Q: What does r2SCAN on HSE06 geometries give for a Sr substitutional on Zr complexed with a missing O atom in monoclinic zirconium oxide (charge +1, spin 1/2, on the O site with 3 Zr at a mean 2.09 Å, about C1 symmetry, nucleus: Zr with 7 O at 2.02 to 2.38 Å, 2.34 Å from the atom with the most spin) (remark: this charge is never the stable one; the isotropic part lacks core polarization; in a test radical the isotropic part was over 25% off the all-electron value)?
A: The axial ⁹¹Zr hyperfine coupling b (A∥ = a + 2b) is -1.10 MHz.